Computed values

| compound | symmetry | theory | remark | energy relative to the I4/mcm phase [meV atom⁻¹] |
|---|---|---|---|---|
| YAlO3 | R-3c | revPBE | doubtful: it includes the strain energy of another functional's geometry | -20.23 |
| cubic strontium hafnate | - | PW91 | doubtful: it includes the strain energy of another functional's geometry | 32.77 |
| TlAlF$_{4}$ (thallium tetrafluoroaluminate) | C2/c | rSCAN | doubtful: it includes the strain energy of another functional's geometry | -4.52 |
| CsPbBr3 | Amm2 | DFT (PBE) | doubtful: it includes the strain energy of another functional's geometry | 1.71 |